DFT results

Task: estimate the r²SCAN result for Rb₂Cu₃PdF₁₂ in R3̄m.
Answer: shortest Cu–F bond length 1.89 Å, shortest Pd–F bond length 1.93 Å and shortest Rb–F bond length 2.99 Å